With DFT (LDA), we obtain for BaCaNb2B8 (barium calcium niobium boride) in #71 a density of states within about 0.4 eV of the Fermi level of 0.273 states/eV per atom.

With HISS, we obtain for intermetallic Zr2TiSn in #123 a density of states within about 0.4 eV of the Fermi level of 0.795 states/eV per atom.

Calculations on BaMgCu in P4/nmm with r2SCAN+SOC yield a density of states within about 0.4 eV of the Fermi level of 0.707 states/eV per atom.

With DFT-PBEsol, we obtain for La2Ni3PdAs4 (lanthanum nickel palladium arsenide) in #21 a density of states within about 0.4 eV of the Fermi level of 0.481 states/eV per atom and a highest zone-centre vibration of the computed cell of 246.8 cm⁻¹.

With DFT-HSE06, we obtain for InBiS2 (indium bismuth sulfide) in #12 (at 4 GPa) a density of states within about 0.4 eV of the Fermi level of 0.117 states/eV per atom.

With r2SCAN-L, we obtain for ZrTi3Ta4Si4 (zirconium titanium tantalum silicide) in #107 a density of states within about 0.4 eV of the Fermi level of 0.553 states/eV per atom and an energy of mixing from ZrTaSi and TiTaSi in the P4/nmm structure of 13.69 meV/atom.

With DFT-PBEsol, we obtain for intermetallic PdCuIn2 in #164 a density of states within about 0.4 eV of the Fermi level of 0.419 states/eV per atom and a highest zone-centre vibration of the computed cell of 227.7 cm⁻¹.

With DFT-PBEsol, we obtain for CdPbGeO4 in #26 a density of states within about 0.4 eV of the Fermi level of 0.135 states/eV per atom.

Calculations on VReP2 (vanadium rhenium phosphide) in #164 with DFT-HSE06 yield a density of states within about 0.4 eV of the Fermi level of 0.356 states/eV per atom and a highest zone-centre vibration of the computed cell of 462.4 cm⁻¹.

Calculations on C40 TaGe2 with DFT-PBEsol yield a density of states within about 0.4 eV of the Fermi level of 0.321 states/eV per atom.

Calculations on Mn2ReFeB4 (manganese rhenium iron boride) in #6 with DFT-PBEsol yield a density of states within about 0.4 eV of the Fermi level of 0.604 states/eV per atom, a spin polarisation near the Fermi level of -12.31 %, a shear modulus (Hill average) of 164.7 GPa, a Young's modulus (Hill average) of 417.7 GPa, a highest zone-centre vibration of the computed cell of 767.4 cm⁻¹ and a largest spin moment on one atom of 1.863 μB.

With r2SCAN+SOC, we obtain for La2W4Si3GeC2 in #107 a density of states within about 0.4 eV of the Fermi level of 0.389 states/eV per atom and an energy of mixing from LaW2Si2C and LaW2Ge2C in the P4/mmm structure of -2.536 meV/atom.

Calculations on intermetallic Ba3SrAu4Sn2 in #5 with DFT-PBEsol yield a density of states within about 0.4 eV of the Fermi level of 0.418 states/eV per atom, a shear modulus (Hill average) of 20.54 GPa, a Young's modulus (Hill average) of 54.16 GPa, a highest zone-centre vibration of the computed cell of 120.8 cm⁻¹, an energy of mixing from Ba2Au2Sn and Sr2Au2Sn in the Immm structure of 5.021 meV/atom and a Poisson's ratio (Hill average) of 0.318.

With r2SCAN+rVV10, we obtain for HfTaNbC3 (hafnium tantalum niobium carbide) in #99 a density of states within about 0.4 eV of the Fermi level of 0.288 states/eV per atom.

Calculations on intermetallic Zr3Au6Fe2Co in #12 (in the Zr3Ir6Fe2Co lattice) with DFT (LDA) yield a density of states within about 0.4 eV of the Fermi level of 0.562 states/eV per atom.

With MS-B86bl, we obtain for intermetallic HfCo2Au in #123 a density of states within about 0.4 eV of the Fermi level of 0.359 states/eV per atom, a spin polarisation near the Fermi level of -60.97 % and a largest spin moment on one atom of 0.712 μB.

Calculations on Lu6In3PN2 in #12 with DFT-HSE06 yield a density of states within about 0.4 eV of the Fermi level of 0.312 states/eV per atom.

Calculations on YSc2InP in P4/mmm with MS-B86bl yield a density of states within about 0.4 eV of the Fermi level of 0.493 states/eV per atom.

With HISS, we obtain for intermetallic Au2SnBi2 in #11 a density of states within about 0.4 eV of the Fermi level of 0.331 states/eV per atom.

With DFT (LDA), we obtain for intermetallic CaRh2Sn2 in #69 a density of states within about 0.4 eV of the Fermi level of 0.463 states/eV per atom.

With DFT-PBEsol, we obtain for Al2PN in P4/mmm a density of states within about 0.4 eV of the Fermi level of 0.180 states/eV per atom and a highest zone-centre vibration of the computed cell of 545.8 cm⁻¹.

With DFT-HSE06, we obtain for BaSr3Ni4Si4 in I4mm a density of states within about 0.4 eV of the Fermi level of 0.514 states/eV per atom.

Calculations on intermetallic Zr2VMn in #166 (in the Zr2VW lattice) with DFT-PBEsol yield a density of states within about 0.4 eV of the Fermi level of 1.321 states/eV per atom, a highest zone-centre vibration of the computed cell of 194.6 cm⁻¹ and a largest spin moment on one atom of 2.102 μB.

Calculations on Ta3Pt in Pm-3n with DFT-HSE06 yield a density of states within about 0.4 eV of the Fermi level of 0.799 states/eV per atom and a highest zone-centre vibration of the computed cell of 273.3 cm⁻¹.